First-principles data

According to TASK, a Si dangling bond (backed by three O) near the interface of SiO2 on Si(001) under 1.5% biaxial tension (3.6 Å into the amorphous SiO2 from interface 2) (remark: one site in one model; shallow levels aren't counted) has a thermodynamically stable charge state across the entire band gap of Si of 0.00 e.
At the HISS level, an O vacancy near the interface of a Hf$_{0.5}$Zr$_{0.5}$O$_{2}$ and SiO$_{2}$ bilayer on Si(001), Hf$_{0.5}$Zr$_{0.5}$O$_{2}$ outermost (0.1 Å into the amorphous Hf0.5Zr0.5O2 from interface 3, the second interface of SiO2 with Hf0.5Zr0.5O2, at a site bonded to 1 Si + 1 Zr) (remark: one site in one model; shallow levels aren't counted) shows a thermodynamically stable charge state across the entire band gap of Si of 0.00 e.
According to HSE, a regular Si atom (as a self-trapping site) near the interface of HfO2/SiO2 on Si(001) (0.9 Å into the amorphous SiO2 from interface 3, the second interface of SiO2 with HfO2, at a site bonded to 4 O) (remark: one site in one model; shallow levels aren't counted) has a thermodynamically stable charge state across the entire band gap of Si of 0.00 e.
At the TASK level, O interstitial near the Si(001) interface with Si$_{4}$O$_{5}$N$_{2}$ (0.8 Å into the Si from interface 2, bonded to 2 Si at charge 0) (remark: one site in one model; shallow levels aren't counted) shows a thermodynamically stable charge state across the entire band gap of Si of 0.00 e.
At the HISS level, an N dangling bond (backed by three Si) with added H near the interface of Si3N4 on Si(111) (5.1 Å into the a-Si$_{3}$N$_{4}$ from interface 1) (remark: one site in one model; shallow levels aren't counted; a lower structure may be missing) shows a thermodynamically stable charge state across the entire band gap of Si of 0.00 e.
According to r²SCAN, a Si dangling bond with two Si back bonds and one O back bond near the Si(001)/Al$_{2}$O$_{3}$ interface after F addition (0.6 Å inside the Si from interface 1, where its top (001) surface meets Al$_{2}$O$_{3}$) (remark: one site in one model; shallow levels aren't counted; a lower structure may be missing) has a thermodynamically stable charge state across the entire band gap of Si of 0.00 e.
According to r²SCAN, a Si dangling bond (backed by three Si, a centre of the Pb family) near the interface of Si$_{2}$N$_{2}$O/Si(001) (0.9 Å deep in Si, measured from interface 1) (remark: one site in one model; shallow levels aren't counted) has a thermodynamically stable charge state across the entire band gap of Si of 0.00 e.
According to r²SCAN, an O vacancy near the interface of HfO2 on Si(001) (2.7 Å into the amorphous HfO2 from interface 1, the upper (001) face of Si against HfO2, at a site bonded to 3 Hf) (remark: one site in one model; shallow levels aren't counted; a nearby site is lower; a lower state of another sort isn't counted; a lower structure may be missing) has a thermodynamically stable charge state across the entire band gap of Si of 2 e.